Relaxed structures from a DFT study of a Ga vacancy near the interface of SiO2 on GaN(1-100)

They can include metastable forms and reference structures, such as a clean host or a free molecule. Learned potentials proposed many of the starting structures, and made any amorphous part.

A periodic cell (Ga159H8N160O140Si70, charge +3), relaxed in HSE06:
537
Lattice="12.7344 10.3688 0 -12.7344 10.3688 0 -0.7418 0.9081 25.2844" pbc="T T T"
Ga -2.287 13.124 0.244
N -1.939 14.993 0.191
N -1.837 4.701 0.417
Ga 1.828 13.35 0.372
N 1.5 15.234 0.363
Ga -0.24 16.124 0.448
Ga -1.811 2.731 0.58
N 4.567 4.869 0.625
Ga -1.844 7.86 0.638
Ga 1.444 7.973 0.566
N -1.908 9.848 0.631
N 10.854 9.921 0.648
N 1.458 10.038 0.59
N -11.247 10.088 0.597
N -5.008 15.026 0.65
N 4.584 15.237 0.641
Ga 1.462 18.516 0.608
Ga 1.401 2.823 0.679
N -5.02 4.627 0.689
N 1.396 4.778 0.668
Ga -4.992 8.04 0.681
Ga 7.712 8.059 0.67
Ga -1.814 18.384 0.668
Ga -8.148 8.103 0.789
Ga 4.553 8.083 0.8
N 4.614 10.045 0.816
N -8.101 10.052 0.795
Ga -8.164 13.289 0.796
Ga 4.704 13.286 0.835
N -5.033 10.025 0.876
N 7.7 10.015 0.886
Ga -5.074 13.11 0.942
Ga 7.766 13.09 0.938
Ga -0.199 0.267 1.502
Ga -3.395 5.355 1.546
Ga -0.254 5.434 1.474
Ga -0.218 10.125 1.502
Ga -3.399 15.766 1.51
N -0.165 17.729 1.518
N -0.213 2.202 1.573
Ga 2.969 5.489 1.61
Ga 6.156 5.464 1.633
N -3.409 7.306 1.626
N -0.179 7.435 1.586
N 3.006 12.652 1.643
Ga 3.004 15.938 1.587
N -3.378 17.699 1.575
Ga -6.532 5.463 1.651
N -6.564 7.403 1.679
N 2.932 7.434 1.675
N 6.165 7.401 1.676
Ga -3.401 10.58 1.728
Ga 9.34 10.611 1.72
Ga -9.724 10.695 1.689
Ga 2.986 10.67 1.691
N -3.344 12.541 1.689
N 9.426 12.54 1.715
N -9.756 12.634 1.675
N 2.941 17.85 1.675
Ga 6.153 10.646 1.835
Ga -6.584 10.654 1.828
N -6.647 12.597 1.82
N 6.16 12.583 1.841
N -0.171 13.118 1.908
N -0.213 13.69 2.85
N -0.224 4.807 3.343
Ga -0.217 2.843 3.417
N -3.374 4.777 3.413
N 2.971 4.821 3.434
Ga 9.337 8 3.437
N -0.204 9.977 3.379
N -3.375 15.151 3.368
N 2.982 15.201 3.393
Ga -0.182 18.331 3.392
N -0.193 20.296 3.353
Ga -3.341 2.828 3.523
Ga 2.963 2.868 3.509
Ga -6.554 8.025 3.528
Ga -3.377 7.983 3.473
Ga -0.197 7.986 3.479
Ga 6.153 8.021 3.526
Ga -9.75 8.081 3.503
Ga 2.942 8.052 3.509
N -3.379 9.935 3.507
N 9.362 9.935 3.509
N -9.756 10.013 3.489
N 2.969 10.004 3.477
Ga -3.329 13.173 3.534
Ga 2.956 13.217 3.529
N -6.592 15.186 3.461
N 6.184 15.184 3.477
N -6.58 9.97 3.594
N 6.157 9.964 3.601
Ga -6.6 13.233 3.608
Ga 6.188 13.231 3.621
N -1.754 2.175 4.401
N 1.355 2.209 4.371
Ga -4.938 5.434 4.401
Ga -1.785 5.422 4.357
Ga 1.359 5.436 4.354
Ga 4.538 5.459 4.404
N -8.182 7.399 4.419
N -4.963 7.376 4.418
N -1.78 7.37 4.392
N 1.37 7.386 4.418
N 4.543 7.402 4.414
N 7.777 7.37 4.397
Ga -11.378 10.627 4.37
Ga 10.979 10.591 4.374
Ga -1.778 10.66 4.395
Ga 1.364 10.7 4.382
N -4.981 12.579 4.416
N 1.472 12.577 4.431
N 4.578 12.596 4.433
N 7.805 12.561 4.444
Ga -5.023 15.798 4.387
Ga 4.627 15.825 4.407
N -1.767 17.722 4.361
N 1.378 17.755 4.406
Ga -8.18 10.639 4.467
Ga -4.953 10.617 4.453
Ga 4.541 10.639 4.457
Ga 7.775 10.607 4.458
N -1.868 12.536 4.46
N -8.204 12.587 4.45
Ga -2.098 15.876 4.546
Ga 1.703 15.908 4.569
Ga -1.785 2.83 6.24
Ga 1.368 2.84 6.224
N -4.964 4.789 6.226
N -1.791 4.784 6.194
N 1.369 4.793 6.188
N 4.564 4.804 6.227
Ga -1.774 8.019 6.249
N -11.359 9.984 6.203
N -1.775 9.961 6.219
N 1.37 9.978 6.205
N 10.961 9.965 6.208
Ga -1.787 13.154 6.219
Ga 1.373 13.165 6.203
N -4.963 15.159 6.213
N -1.793 15.15 6.23
N 1.381 15.16 6.237
N 4.564 15.172 6.226
Ga -8.172 8.029 6.28
Ga -4.965 8.021 6.267
Ga 1.376 8.033 6.265
Ga 4.547 8.03 6.271
Ga 7.762 8.016 6.26
N -8.182 9.975 6.266
N -4.968 9.973 6.265
N 4.548 9.98 6.261
N 7.767 9.963 6.266
Ga -8.177 13.219 6.279
Ga -4.955 13.19 6.266
Ga 4.554 13.203 6.274
Ga 7.779 13.203 6.279
Ga -1.766 18.4 6.262
Ga 1.378 18.419 6.29
Ga 2.954 5.439 7.143
N -9.779 12.57 7.14
N -3.36 17.738 7.142
N -0.208 2.193 7.15
Ga -6.552 5.43 7.161
Ga -3.368 5.424 7.162
Ga -0.212 5.429 7.154
N -6.578 7.381 7.163
N -3.365 7.374 7.155
N -0.193 7.378 7.2
N 2.961 7.389 7.196
N 6.156 7.381 7.152
Ga -12.934 10.616 7.165
Ga -9.774 10.62 7.17
Ga -6.572 10.614 7.167
Ga -3.36 10.614 7.162
Ga -0.2 10.608 7.162
Ga 2.947 10.62 7.166
Ga 6.152 10.612 7.163
Ga 9.367 10.61 7.16
N -6.568 12.572 7.153
N -3.386 12.57 7.205
N -0.207 12.568 7.162
N 2.972 12.575 7.173
N 6.172 12.569 7.155
N 9.368 12.561 7.176
Ga -6.572 15.799 7.155
Ga -3.407 15.786 7.21
Ga -0.209 15.806 7.179
Ga 3 15.803 7.207
N -0.192 17.753 7.197
N 2.962 17.756 7.197
Ga -0.219 2.837 8.987
N -3.376 4.782 8.992
N -0.217 4.791 8.986
N 2.958 4.795 8.964
Ga -6.584 8.017 9.015
Ga -3.358 8.017 8.995
Ga 6.145 8.016 9.007
N -9.775 9.97 8.985
N -6.585 9.966 8.978
N -3.377 9.971 8.987
N -0.2 9.964 8.989
N 2.96 9.97 8.988
N 6.15 9.965 8.975
N 9.361 9.969 8.979
Ga -9.77 13.207 8.974
Ga -6.564 13.206 8.996
Ga -3.392 13.191 9.04
Ga -0.218 13.196 8.989
Ga 2.971 13.193 8.992
Ga 6.17 13.205 8.998
Ga 9.35 13.202 9.026
N -3.381 15.148 9.014
N -6.561 15.161 8.981
N -0.215 15.162 8.993
N 2.967 15.159 8.999
N 6.174 15.16 8.987
Ga -3.36 18.386 8.995
N -0.199 20.332 8.982
Ga -0.175 8.017 9.063
Ga 2.96 8.027 9.064
Ga -0.173 18.389 9.076
Ga 2.965 18.398 9.076
N -1.794 2.197 9.935
N 1.374 2.176 9.856
Ga -4.96 5.403 9.94
Ga 4.56 5.439 9.877
Ga 1.373 5.455 9.911
N -4.966 7.356 9.858
N -1.777 7.365 9.949
N 7.769 7.356 9.85
Ga -11.35 10.582 9.942
Ga -8.178 10.593 9.913
Ga -4.992 10.621 9.88
Ga -1.783 10.605 9.915
Ga 1.382 10.577 9.943
Ga 4.555 10.59 9.912
Ga 7.742 10.621 9.874
Ga 10.951 10.609 9.911
N 1.374 12.545 9.87
N -8.166 12.553 9.861
N -1.795 12.568 9.945
N 4.58 12.55 9.877
N 7.748 12.576 9.944
Ga -4.974 15.772 9.949
Ga 1.375 15.82 9.927
Ga 4.575 15.807 9.899
N -1.777 17.732 9.943
Ga -1.8 5.412 9.955
N -8.177 7.389 9.981
N 4.556 7.388 9.973
N -4.998 12.577 9.957
Ga -1.799 15.777 9.965
N 1.405 7.398 10.075
N 1.406 17.766 10.076
Ga 1.379 2.868 11.639
Ga -4.959 8.03 11.65
Ga 7.774 8.03 11.644
N 1.362 4.83 11.713
N 4.562 4.798 11.674
N -1.783 9.949 11.724
N 10.952 9.948 11.716
N -8.201 9.953 11.725
N -5.012 9.974 11.672
N 4.537 9.952 11.725
N 7.727 9.974 11.665
Ga -8.18 13.21 11.669
Ga 1.379 13.231 11.652
Ga 4.561 13.207 11.68
N 1.365 15.195 11.724
N 4.568 15.164 11.688
Ga -1.789 2.845 11.78
N -4.947 4.77 11.789
N -1.827 4.792 11.8
Ga -1.774 8.001 11.778
Ga 4.578 8.019 11.848
N -11.345 9.927 11.756
N 1.388 9.928 11.761
Ga -5.024 13.195 11.823
Ga -1.789 13.209 11.788
Ga 7.718 13.197 11.815
N -4.953 15.138 11.792
N -1.824 15.159 11.803
Ga -1.773 18.37 11.774
Ga -8.155 8.02 11.859
Ga 1.414 8.01 12.023
Ga 1.419 18.379 12.03
N -9.785 12.592 12.516
N 2.955 12.589 12.524
N -0.16 2.142 12.605
N -6.481 7.326 12.61
N 6.254 7.326 12.602
N -3.412 7.416 12.645
Ga -3.406 10.576 12.595
Ga 9.329 10.576 12.59
N -3.397 12.51 12.64
N -0.162 12.511 12.622
N 9.343 12.508 12.634
N -3.411 17.782 12.637
Ga 2.985 5.408 12.653
Ga -6.598 10.539 12.669
Ga -0.2 10.541 12.698
Ga 6.139 10.539 12.665
Ga -9.77 10.613 12.721
Ga 2.965 10.608 12.72
N -6.646 12.502 12.724
N 6.101 12.5 12.725
Ga -6.59 15.739 12.657
Ga 6.154 15.739 12.662
Ga 2.989 15.77 12.665
Ga -0.2 20.912 12.69
Ga -3.395 5.436 12.807
Ga -0.212 5.364 12.751
Ga -0.21 15.732 12.755
Ga -3.397 15.802 12.799
N -0.24 7.318 12.906
N -0.239 17.686 12.896
N 3.105 7.363 13.101
N 3.102 17.727 13.11
H -3.368 12.783 13.622
H 9.369 12.781 13.616
O 2.877 4.444 14.15
Si 0.038 2.753 14.24
O -0.201 4.329 14.246
Si 6.379 7.957 14.249
O -6.646 9.526 14.184
O 6.105 9.526 14.18
O -3.571 9.765 14.186
O 9.17 9.761 14.18
H -9.844 10.266 14.2
H 2.889 10.268 14.2
Si -9.845 13.229 14.16
Si 2.9 13.219 14.169
O -6.749 14.765 14.178
O 2.889 14.804 14.16
O 5.993 14.765 14.181
Si -3.513 18.538 14.247
Si -6.361 7.959 14.257
Si -3.517 8.173 14.254
O -0.231 9.607 14.267
Si 0.043 13.131 14.253
Si -6.987 13.198 14.331
Si 5.763 13.197 14.332
O -0.179 14.71 14.254
O -0.227 19.974 14.256
Si -0.586 8.07 14.514
Si -0.582 18.438 14.502
O -3.329 5.021 14.579
O -3.311 15.355 14.56
O 1.506 2.297 14.78
O -8.471 12.717 14.815
O 1.511 12.663 14.787
O 4.28 12.709 14.818
O -7.522 7.068 14.943
O 5.216 7.068 14.933
Si 3.641 7.476 14.885
O -4.904 7.597 14.888
O 7.836 7.589 14.878
O -2.13 7.741 14.931
Si 3.636 17.832 14.898
O -2.124 18.104 14.921
O -1.074 1.903 15.04
O -1.086 12.317 15.066
O -6.09 12.508 15.446
O 6.679 12.522 15.442
O -9.053 8.894 15.697
O 3.702 8.91 15.679
O 0.174 17.751 15.741
O 2.858 6.448 15.846
O 0.16 7.38 15.758
O 2.863 16.794 15.859
Si -3.417 4.695 16.147
Si -3.416 15.074 16.134
O -2.429 3.484 16.54
O -4.86 14.487 16.522
Si -1.408 2.273 16.57
Si -1.382 12.695 16.602
O -2.372 13.937 16.612
O 7.858 14.522 16.552
Si -5.487 13.053 16.832
Si 7.23 13.084 16.847
O -4.508 11.827 17.137
O -3.094 5.845 17.231
O 8.179 11.854 17.218
O -3.188 16.294 17.167
O -0.047 2.739 17.284
Si -8.851 9.143 17.3
Si 3.898 9.166 17.283
O 0.008 13.129 17.287
Si 0.093 7.584 17.375
O -1.965 11.422 17.402
O 10.732 11.372 17.363
Si 0.092 17.941 17.358
Si 2.786 6.422 17.476
Si 2.772 16.766 17.487
O 0.392 9.161 17.579
O 2.791 10.294 17.64
O 0.398 19.511 17.587
O -9.945 10.278 17.668
O 1.245 6.592 17.933
O 1.226 16.936 17.927
O -9.134 7.696 17.988
O 3.626 7.717 17.968
O -7.464 9.603 18.021
O 5.282 9.636 18.008
O -6.439 13.301 18.098
O 6.224 13.34 18.068
O -1.274 17.645 18.144
O 3.42 5.111 18.171
O -1.256 7.286 18.192
Si -3.384 11.423 18.172
Si 9.351 11.447 18.197
O 3.393 15.455 18.195
Si -11.308 9.982 18.484
Si 1.434 9.995 18.466
Si -2.653 16.919 18.541
Si -2.617 6.525 18.603
Si 0.408 2.503 18.809
O -3.686 9.993 18.777
O 9.06 10.032 18.839
Si 0.409 12.878 18.825
O -11.948 11.331 19.042
O 0.805 11.34 19.05
O 1.633 3.459 19.071
O -3.815 7.482 19.106
O -3.799 17.887 19.133
O 1.601 13.847 19.182
Si 3.079 4.029 19.331
O -3.351 12.56 19.328
O 9.458 12.597 19.33
O -8.604 13.188 19.397
O 4.108 13.161 19.422
Si 3.072 14.385 19.374
Si -7.028 12.909 19.534
Si 5.698 12.935 19.526
Si -7.118 9.827 19.611
Si 5.63 9.86 19.598
O 1.833 9.03 19.677
O 1.808 19.403 19.715
O -0.756 2.912 19.833
Si -4.186 8.873 19.804
Si 8.551 8.901 19.841
O -0.813 13.273 19.788
O -2.353 15.913 19.807
O -2.311 5.597 19.924
O -6.734 11.371 19.868
O 6.03 11.401 19.854
O -5.792 8.979 20.042
O 6.942 8.998 20.051
Si -2.178 12.734 20.421
Si -2.134 2.392 20.457
O -8.423 9.523 20.549
O 4.322 9.555 20.528
O 6.351 13.814 20.735
O 3.065 4.673 20.81
Si -9.836 8.774 20.848
Si 2.918 8.789 20.819
O -6.395 13.759 20.776
O 3.276 7.239 20.92
O 3.121 15.03 20.852
O 3.247 17.59 20.94
O -1.885 11.278 21.021
O -4.644 15.699 21.041
O 10.857 11.298 21.072
O -4.586 5.343 21.155
O -3.306 9.05 21.178
O 9.419 9.065 21.23
Si -3.055 15.423 21.171
O 5.458 16.223 21.24
Si -2.987 5.079 21.304
O 5.416 5.802 21.255
O -2.716 13.866 21.448
O -2.673 3.502 21.49
Si 3.812 5.881 21.525
Si -6.091 15.154 21.51
Si 6.671 15.179 21.526
Si 3.861 16.259 21.535
O -0.66 8.966 21.731
Si -2.026 9.856 21.758
O -0.689 19.342 21.815
Si -2.044 20.259 21.817
O 2.076 9.185 22.139
O -10.678 9.147 22.181
O -2.5 16.169 22.555
O -2.398 5.75 22.699
Si 0.586 9.275 22.748
Si 0.578 19.657 22.803
O 3.421 5.807 23.113
O 0.282 10.855 23.104
O -5.959 15.103 23.148
O 3.477 16.176 23.133
O -12.43 10.864 23.162
O 6.687 15.079 23.159
O -2.204 10.292 23.311
O 10.484 10.299 23.379
O -4.5 11.05 23.801
O 8.206 11.086 23.817
O -10.088 11.341 23.822
O 5.407 11.133 23.886
O -7.268 11.176 23.87
O 2.594 11.321 23.858
Si -2.982 16.814 23.933
O -4.537 17.171 23.876
O -4.455 6.627 23.959
Si -2.852 6.441 24.089
O -7.092 6.858 24.145
O 5.578 6.851 24.102
O 0.553 8.421 24.119
Si -5.829 5.875 24.239
Si -2.958 11.307 24.248
Si 1.049 11.636 24.241
Si -11.626 11.706 24.245
Si -5.864 16.305 24.204
O 0.53 18.786 24.188
Si 9.747 11.405 24.273
O -2.494 12.861 24.31
O 0.639 13.198 24.327
O -2.605 2.586 24.352
O 0.784 2.89 24.356
Si 3.989 6.647 24.353
O -2.255 7.883 24.374
H -5.678 8.771 24.449
H 6.989 8.783 24.44
Si 4.058 17.018 24.367
O -9.27 8.113 24.538
O 3.443 8.129 24.527
Si -5.83 11.59 24.528
Si 6.852 11.58 24.53
Si -8.682 11.735 24.479
Si 4.01 11.717 24.5
O -8.598 13.325 24.542
O -2.107 18.088 24.46
O 4.005 13.316 24.553
O 6.932 13.149 24.657
O -5.583 13.162 24.659
H 1.078 16.477 24.73
H 0.686 6.012 24.983
